Calculated properties

formula & system & method & remark & result \\
\hline
aqueous-phase rupture of the Si–N linkage in Si(CH$_3$)(NH$_2$)$_2$-NHSiH$_3$, a cluster mimicking SiCN, by HF$_2$⁻ in the presence of NH$_4$⁺ & 3 additional explicit water molecules, 1 M preassociated etchant, associative pathway & ωB97M-V/SMD//B3LYP-D4 & this method missed its lab check & reactant-complex free energy at 25 °C, referenced to the free reactants 8.3 kJ/mol; ΔG of TS1 for Si-F bond formation at 25 °C with respect to the separate reactants 25.6 kJ/mol; free energy of intermediate 1 (adduct) at 25 °C with respect to the separated reactants -32.1 kJ/mol; G$_{rel}$ of the 2nd TS (H transfer, 25 °C, reference: reactants at infinite separation) -15.9 kJ/mol; Gibbs free energy of the second intermediate (adduct) relative to the separated reactants at 25 °C -23.7 kJ/mol; Gibbs free energy of TS3 (Si-F bond formation) relative to the separated reactants at 25 °C -2.8 kJ/mol \\
gaseous GaHCl & name: chlorohydridogallium & binary-encounter-Bethe (BEB) theory on G0W0 levels//ωB97X-D3(BJ) & not checked against measurements & electron-impact ionization rate constant (Maxwellian EEDF, T$_e$ = 2 eV) 2.8e-16 m³/s; electron-impact ionization rate constant (Maxwellian EEDF, T$_e$ = 3 eV) 2.1e-15 m³/s; electron-impact ionization rate constant (Maxwellian EEDF, T$_e$ = 5 eV) 1.2e-14 m³/s; electron-impact ionization rate constant (Maxwellian EEDF, T$_e$ = 10 eV) 5.7e-14 m³/s \\